hexagonal tantalum mononitride in P-62m, No. 189, Co diffusion via vacancies, occupying the Ta lattice site, associated with a missing Ta atom by r2SCAN (remark: not checked against measurements; a lower path may be missing; activation energies built on it missed their lab check) => migration barrier (along [001]) 3.51 eV, top of the highest hop in which the guest moves (above the lowest guest-vacancy pair) 1.01 eV
cubic cobalt disilicide in Fm-3m, No. 225, Rh diffusion via vacancies, begun from Rh on an Si site and an Si vacancy, lowest pair configuration with Rh relocated to an Co site by optB86b-vdW on r2SCAN geometries (remark: not checked against measurements; an upper bound; a lower path may be missing; activation energies built on it missed their lab check) => migration barrier (in all three dimensions) 1.96 eV, top of the highest hop in which the guest moves (above the lowest guest-vacancy pair) 1.54 eV
orthorhombic titanium monosilicide in Pnma, No. 62, Ge_{i} migration, axes b < c < a by optB86b-vdW on r2SCAN geometries (remark: not checked against measurements) => migration barrier (along [010]) 1.82 eV, migration barrier (in all three dimensions) 2.09 eV, solution energy at the highest saddle (against bulk Ge) 5.92 eV, energy of the true interstitial above the lowest form, where it takes a host atom's site 0.53 eV, migration barrier as a true interstitial, never resting on a host atom's site 1.29 eV
tetragonal dititanium nitride in P42/mnm, No. 136, Sb_{i} migration by optB86b-vdW on r2SCAN geometries (remark: not checked against measurements) => migration barrier (along [001]) 0.80 eV, migration barrier (in all three dimensions) 2.23 eV, solution energy at the highest saddle (against bulk Sb) 6.28 eV
Ta2AlC in P63/mmc, Os migration by the interstitial mechanism by PBEsol on r2SCAN geometries (remark: not checked against measurements) => migration barrier (within the (001) plane) 0.63 eV, upper bound on the migration barrier (in all three dimensions) 6.95 eV, solution energy at the highest saddle (against bulk Os) 2.46 eV
diffusion of the pair of substitutional Mn and a vacancy on Ni sites along the Σ5 (310)[001] symmetric tilt grain boundary in CsCl-type NiAl by PBEsol (remark: not checked against measurements; a lower path may exist) => migration barrier (along [001]) 1.73 eV, migration barrier (along [1-30]) 3.73 eV, migration barrier in the easiest direction minus the bulk's -0.97 eV, migration barrier in the easiest direction minus the bulk's, plus the segregation energy -1.55 eV
cubic yttrium(III) oxide, v_{Y}-mediated Ca_{Y} diffusion, path: the lowest for long-range travel, charge -4 by r2SCAN (remark: the pair may not be bound; not checked against measurements) => migration barrier 2.62 eV
NbB2 in P6/mmm, Ti migration by the interstitial mechanism by PBEsol on r2SCAN geometries (remark: not checked against measurements) => migration barrier (within the (001) plane) 0.99 eV, migration barrier (in all three dimensions) 1.41 eV, solution energy at the highest saddle (against bulk Ti) 10.41 eV, energy of the true interstitial above the lowest form, where it takes a host atom's site 0.42 eV, migration barrier as a true interstitial, never resting on a host atom's site 0.63 eV